Calculated properties

| Crystal | System | Functional | Remark | Result |
|---|---|---|---|---|
| bare α-quartz SiO2(0001), closed by siloxane bridges | band of the rock of CH3 bonded to N (the 2nd highest in wavenumber of 4 such; one mode per cell) at the reacting site after the step SiMe3(NMe2) → SiMe3* + NMe2*, 1.4 nm² cell | r2SCAN+rVV10 | such values missed their lab check in r2SCAN+rVV10; the product may have lower forms | harmonic wavenumber 1157 cm-1; harmonic wavenumber with D in place of H 928 cm-1 |
| bare surface of amorphous InGaZnO4 | band of the antisymmetric deformation of CH3 bonded to Al (4 modes per cell) at the reacting site before the step AlMe2* → AlMe* + Me* (earlier: AlMe3 monomer dissociates at its bond to Me), 1.2 nm² per periodic cell | r2SCAN+rVV10 | such values missed their lab check in r2SCAN+rVV10; one small patch, and a learned potential made the glass | harmonic wavenumber (intensity-weighted mean) 1439 cm-1; harmonic wavenumber with D in place of H 1040 cm-1 |
| (0001) surface of β-Si3N4 bearing 6.0 OH and 6.0 NH per square nanometer | band of the antisymmetric deformation of CH3 bonded to N (mixed with the umbrella of CH3 bonded to N; 12 modes per cell) at the reacting site after the step O-H* + Hf(NMe2)4 → O-Hf(NMe2)3* + HNMe2, 1.5 nm² per periodic cell | r2SCAN+rVV10 | such values missed their lab check in r2SCAN+rVV10; the product may have lower forms | harmonic wavenumber (intensity-weighted mean) 1478 cm-1; harmonic wavenumber with D in place of H 1066 cm-1 |
| Si(110) surface with all other sites capped by H | band of the symmetric Ge-Cl stretch of Cl bonded to Ge (mixed with the Ge-Si stretch of Si bonded to Ge and three Si; motion of the slab's own bonds; one mode per cell) at the reacting site after the step GeCl4(g) → GeCl3* + Cl* (at two bonded surface atoms (bare Si and bare Si)), 1.3 nm² per periodic cell | PBEsol | the product may have lower forms; less sure, as it couples to atoms that were held | harmonic wavenumber 403 cm-1 |